formula, symmetry, system, theory, remark, result
InYCO, No. 166, -, PBEsol, -, c13 83.13 GPa; c33 216.6 GPa; c44 54.25 GPa; ν_VRH 0.271; vL (polycrystal) 6.129 km s⁻¹; transverse sound velocity vt of the polycrystalline aggregate 3.433 km s⁻¹
NaRbO, No. 166, -, PET-OMat-S (machine-learned potential), -, atomic volume 23 Å^3/atom
NS2O, No. 2, -, HSE06+D3(BJ), -, calculated band gap Eg 3.0 eV
TaTlF6, No. 166, -, SevenNet-l3i5 (machine-learned potential), -, E_form -3.0 eV/atom
CdZn4S4Se, R3m, -, TASK, -, hole effective mass (harmonic mean over directions) 0.559 m_0
Sc3Ir2Ga, P4/mmm, -, HISS, -, minimum optical phonon frequency ω_min at the Γ point (imaginary modes negative) 93.67 1/cm
ilmenite-type ZnGeO3, No. 148, +1.2% biaxial strain in the (0001) plane, PET-OMat-S (machine-learned potential), -, atomic volume 11 Å^3/atom
In2K3Br5, No. 139, +2.25% shear strain between [110] and [001], PET-OMat-S (machine-learned potential), without LO-TO splitting, highest optical phonon frequency at Γ 127 1/cm